DFT results

HSE06-D3(BJ)//r2SCAN+rVV10 gives the reaction F* + MoCl5 → Cl* + MoFCl4 on a-SiO2 with 4.1 F/nm² (1.45 nm² cell) (remark: r2SCAN+rVV10 missed its lab check on barriers; one patch of a glass that a learned potential made; the slab has a lower form) an Ea from the adsorbed state of 1.34 eV and an ETS relative to the separated reactants of 0.45 eV.